DFT results

Compound & System & Theory & Remark & Effective coordination number of Sr & Mean bond length of Sr [Å] & Effective coordination number of Hf & Mean bond length of Hf [Å] & Effective coordination number of O & Mean bond length of O [Å] \\
\hline
tetragonal (P42/nmc) HfO2 with Sr on 3.12% of the cation sites, compensating vacancies on 1.56% of the O sites and uncompensated vacancies on 1.56% of the O sites & stress-free, one quasi-random Hf31SrO62 cell & r2SCAN+rVV10 & the tetragonal cell is distorted, and is tetragonal only on average & 7.6 & 2.518 & 6.6 & 2.134 & 3.4 & 2.137 \\